DFT results

[r²SCAN+rVV10] TaS2 in R-3m: percent change in lattice parameter a per 1% change in volume = 0.13, percent expansion of the c axis for 1% volume expansion = 0.74